Computed values

When tetragonal ZnGd2Si2 [P4/mbm] is calculated with r2SCAN, the net moment is 0.00 μB/atom.
We ran r2SCAN+rVV10 on tetragonal Ni2BaAs2 [I4/mmm] and found that its net moment is 0.00 μB/atom.
When monoclinic Sn3Cs4I2Br10 [C2/m] is calculated with r2SCAN, the net moment is 0.00 μB/atom.
When rock salt quicklime [Fm-3m] is calculated with r2SCAN+rVV10, the net moment is 0.00 μB/atom.
When triclinic Ba2SiO6C [P1] is calculated with r2SCAN, the net moment is 0.00 μB/atom.
When CaAl2O4 [R3m] is calculated with r2SCAN, the net moment is 0.00 μB/atom.
We ran r2SCAN on hexagonal dipotassium diselenide [P-62m] and found that its net moment is 0.00 μB/atom.
We ran HSEsol on Li3BaMg2Sb3 [P-4m2] and found that its net moment is 0.00 μB/atom.
When Sc2OCl [P-3m1] is calculated with r2SCAN+rVV10, the net moment is 0.00 μB/atom.
When orthorhombic niobium dioxide bromide [Ama2] is calculated with r2SCAN+rVV10, the net moment is 0.00 μB/atom.
When tetragonal Pd2MgDy2 [P4/mbm] is calculated with PBE (remark: 4f moments left out), the net moment is 0.00 μB/atom.
When AgTaS3 [Cmcm] is calculated with r2SCANh, the net moment is 0.00 μB/atom.